Computed values

Task: estimate the DFT-r2SCAN result for trigonal TlNbAs2O8 (space group P-3m1, no. 164).
Answer: nearest neighbours (As–O) 1.62 Å, nearest neighbours (Nb–O) 1.96 Å and nearest neighbours (Tl–O) 3.18 Å

Q: What does DFT-r2SCAN give for Sc2Sb (space group I4/mmm)?
A: The nearest neighbours (Sc–Sb) is 2.94 Å and the nearest neighbours (Sc–Sc) is 2.99 Å.

Q: What does r2SCAN+rVV10 give for C17H12ClN3O5 (space group P-1)?
A: The nearest neighbours (C–C) is 1.36 Å and the nearest neighbours (C–Cl) is 1.74 Å.

Q: What does r2SCAN+U give for Cs2Fe2O(PO4)2 (space group P-1)?
A: The nearest neighbours (P–O) is 1.49 Å, the nearest neighbours (Fe–O) is 1.79 Å and the nearest neighbours (Cs–O) is 3.00 Å.

Q: What does DFT-r2SCAN give for CrMn (space group Imma)?
A: The nearest neighbours (Mn–Mn) is 2.63 Å and the nearest neighbours (Cr–Mn) is 2.64 Å.

Task: estimate the r2SCAN+U result for NpTi2O6 (space group C2/m).
Answer: nearest neighbours (Ti–O) 1.86 Å and nearest neighbours (Np–O) 2.24 Å

Q: What does DFT-r2SCAN give for tetragonal Zn5Pd4Zr (space group P4/mmm, no. 123)?
A: The nearest neighbours (Pd–Zn) is 2.61 Å and the nearest neighbours (Zr–Zn) is 2.89 Å.

Task: estimate the DFT-r2SCAN result for orthorhombic Pd2CaBa2 (space group Immm, no. 71).
Answer: nearest neighbours (Pd–Pd) 2.89 Å, nearest neighbours (Ca–Pd) 3.02 Å and nearest neighbours (Ba–Pd) 3.27 Å

Q: What does r2SCAN+rVV10 give for monoclinic C6H2KN3O7 (space group P2_1/m, no. 11)?
A: The nearest neighbours (C–H) is 1.08 Å, the nearest neighbours (C–O) is 1.23 Å, the nearest neighbours (O–N) is 1.23 Å, the nearest neighbours (C–C) is 1.37 Å and the nearest neighbours (K–O) is 2.65 Å.

Task: estimate the r2SCAN+rVV10 result for monoclinic C10H20I2N2O2Si2 (space group P2_1/c, no. 14).
Answer: nearest neighbours (H–C) 1.09 Å, nearest neighbours (C–O) 1.28 Å, nearest neighbours (N–C) 1.31 Å, nearest neighbours (Si–C) 1.86 Å and nearest neighbours (H–I) 2.95 Å

Task: estimate the r2SCAN+rVV10 result for hexagonal Tl3OCl (space group P6_3/mmc, no. 194).
Answer: nearest neighbours (Tl–O) 2.52 Å and nearest neighbours (Tl–Cl) 3.43 Å

Task: estimate the r2SCAN+rVV10 result for NiRhTe4 (space group C2/m).
Answer: nearest neighbours (Ni–Te) 2.58 Å and nearest neighbours (Rh–Te) 2.64 Å

Task: estimate the DFT-r2SCAN result for orthorhombic PbOHAt (space group Pnma, no. 62).
Answer: nearest neighbours (O–H) 0.97 Å, nearest neighbours (Pb–O) 2.37 Å and nearest neighbours (H–At) 3.16 Å

Q: What does r2SCAN+rVV10 give for trigonal Os2FeO8 (space group P-3, no. 147)?
A: The nearest neighbours (Os–O) is 1.71 Å and the nearest neighbours (Fe–O) is 1.98 Å.

Q: What does DFT-r2SCAN give for cubic Al8Rh4Zr3 (space group Fm-3m, no. 225)?
A: The nearest neighbours (Rh–Al) is 2.53 Å and the nearest neighbours (Zr–Rh) is 2.58 Å.

Task: estimate the DFT-r2SCAN result for orthorhombic SnZn2AgSr (space group Imm2, no. 44).
Answer: nearest neighbours (Ag–Zn) 2.61 Å, nearest neighbours (Zn–Zn) 2.62 Å, nearest neighbours (Zn–Sn) 2.67 Å and nearest neighbours (Sr–Zn) 3.46 Å

Task: estimate the DFT-r2SCAN result for orthorhombic TaPuCe2N5 (space group Cmc2_1, no. 36).
Answer: nearest neighbours (Ta–N) 1.94 Å, nearest neighbours (Pu–N) 2.29 Å and nearest neighbours (Ce–N) 2.39 Å

Q: What does r2SCAN+rVV10 give for tetragonal InTlNa2Se4 (space group I-4, no. 82)?
A: The nearest neighbours (In–Se) is 2.58 Å, the nearest neighbours (Tl–Se) is 2.66 Å and the nearest neighbours (Na–Se) is 2.87 Å.

Q: What does r2SCAN+rVV10 give for monoclinic Tl2NaRb3Cl6 (space group C2/m, no. 12)?
A: The nearest neighbours (Na–Cl) is 2.92 Å, the nearest neighbours (Tl–Cl) is 3.17 Å and the nearest neighbours (Rb–Cl) is 3.19 Å.

Q: What does DFT-r2SCAN give for monoclinic GaEuRb2Si4O12 (space group C2/c, no. 15)?
A: The nearest neighbours (Si–O) is 1.60 Å, the nearest neighbours (Ga–O) is 1.81 Å, the nearest neighbours (Eu–O) is 2.25 Å and the nearest neighbours (Rb–O) is 2.87 Å.

Q: What does DFT-r2SCAN give for orthorhombic GaIn2Ir2NiTi3 (space group Amm2, no. 38)?
A: The nearest neighbours (Ni–Ga) is 2.36 Å, the nearest neighbours (Ni–In) is 2.57 Å, the nearest neighbours (Ir–Ga) is 2.63 Å and the nearest neighbours (Ti–Ir) is 2.67 Å.

Q: What does DFT-r2SCAN give for BaRuGe2 (space group P21/m)?
A: The nearest neighbours (Ru–Ge) is 2.47 Å and the nearest neighbours (Ba–Ge) is 3.27 Å.

Q: What does r2SCAN+rVV10 give for monoclinic HfMgNa2Te4 (space group P2/m, no. 10)?
A: The nearest neighbours (Hf–Te) is 2.89 Å, the nearest neighbours (Mg–Te) is 2.94 Å and the nearest neighbours (Na–Te) is 3.14 Å.

Task: estimate the r2SCAN+U result for orthorhombic CrCa2O4 (space group Pna2_1, no. 33).
Answer: nearest neighbours (Cr–O) 1.74 Å and nearest neighbours (Ca–O) 2.32 Å